First-principles data

ordered Ge$_{0.75}$Si$_{0.25}$ [No. 143] was studied in GFN1-xTB (tight binding), where its calculated gap between filled and empty levels equals 0.130 eV. Within r2SCAN+SOC, the (11-20) BaCuBi surface [No. 187] (9.3 Å thick) is found to have a surface energy of 0.63 J/m². Within r²SCAN, Ir6Te3S [R3] is found to have a formation energy of 0.19 eV per atom. Within PBEsol, the (1 1 0) Sr$_2$IrGe surface [No. 38] (9.5 Å thick) is found to have a density of states within about 0.2 eV of the Fermi level of 0.598 states/eV per atom. Within DD-RSH-CAM, Cs$_3$CrF$_6$ [No. 225] is found to have a largest spin moment on one atom of 2.654 μB. SrTi$_3$O$_7$ [No. 11] was studied in r²SCAN, where its hole mass (harmonic mean over directions) equals 2.304 m_e and its median energy of the optical transitions equals 6.887 eV. Within PBEsol, the (1 1 0) Ti$_5$Fe$_4$Rh surface [No. 123] (6.2 Å thick) is found to have a density of states within about 0.2 eV of the Fermi level of 0.939 states/eV per atom and a largest spin moment on one atom of 0.970 μB. Within PBEsol, a neutral Ir vacancy (V$_\text{Ir}$) in IrCuAl$_6$ [No. 123] (32-site supercell) is found to have a density of states within about 0.4 eV of the Fermi level of 0.367 states/eV per atom. Within r2SCAN+SOC, the (0 0 1) Ge$_5$Si surface [No. 11] (d$_{slab}$ = 9.7 Å, hydrogen termination) is found to have an ionization energy of 4.50 eV. Within HISS, the (110) surface of FeF2 [C2/m] (3.7 Å film) (remark: not the ground state) is found to have a magnetic moment of 1.33 μB per atom. Within PBEsol, BaSr$_2$Mg$_3$O$_6$ [No. 5] is found to have a hole mass (harmonic mean over directions) of 2.857 m_e, a shear modulus (Hill average) of 38.47 GPa, a Young's modulus (Hill average) of 100.8 GPa, a highest zone-centre vibration of the computed cell of 639.4 cm⁻¹, an energy of mixing from BaMgO2 and SrMgO2 in the P3121 structure of 2.998 meV/atom and a Poisson's ratio (Hill average) of 0.310. Within LDA, the (0 1 0) Sc$_2$MnFeCGe$_2$ surface [No. 8] (5.5 Å thick) is found to have a calculated band gap of 0.00 eV. The (11-20) surface of CaAlSiH [P3m1] (8.2 Å film) was studied in HSE06, where its distance between the film's outermost nuclei equals 8.391 Å and its shortest distance between two atoms equals 1.656 Å. the (11-20) Ti$_4$AlSiC$_2$ surface [No. 187] (6.1 Å thick) was studied in HSE12, where its work function equals 3.02 eV. Within r2SCAN+D4, CdZn$_2$SSe$_2$ [No. 119] is found to have a hole mass (harmonic mean over directions) of 0.310 m_e. AgCu$_4$Zn$_8$ [No. 12] was studied in r²SCAN, where its density of states within about 0.4 eV of the Fermi level equals 0.198 states/eV per atom.